Calculated properties

When Bi10Se3 (bismuth selenide) (R-3m, #166) is calculated with r2SCAN+D4, the heat of formation is -0.15 eV/atom.
We ran r2SCAN+rVV10 on a (10-1) slab of Li3BiZn2O6 (lithium bismuth zinc oxide) (C2/m, #12) and found that its E_surf is 1.00 J m-2.